formula, symmetry, system, method, remark, result
zincblende InP, -, "Ta_In defect, charge +2, atom: P with 1 Ta at 2.40 Å and 3 In at 2.65 Å, 2.4 Å from the defect", PBEsol ΔSCF on r²SCAN geometries, "such values missed their lab check, which had only other elements; one k-point can split like atoms by about 0.3 eV", core-level P 2p binding-energy shift (relative to the perfect crystal) 0.59 eV
zincblende GaP, F-43m, "Hf_Ga defect, charge +1, atom: P with 4 Ga at 2.36 Å, 4.5 Å from the defect", r²SCAN ΔSCF, "such values missed their lab check, which had only other elements; one k-point can split like atoms by about 0.3 eV", core-level P 2p binding-energy shift (relative to the perfect crystal) 0.28 eV; initial-state part of the P 2p shift (relative to the perfect crystal) 0.28 eV; final-state (screening) part of the P 2p shift (relative to the perfect crystal) 0.00 eV
wurtzite GaN, -, "(Beᵢ–P_N) defect complex, charge +2, atom: P with 4 Ga at 2.20 to 2.23 Å, part of the defect", HSE06 ΔSCF on r²SCAN geometries, "such values missed their lab check, which had only other elements", core-level P 2p binding-energy shift (relative to P on Ga's site at charge +2) -5.45 eV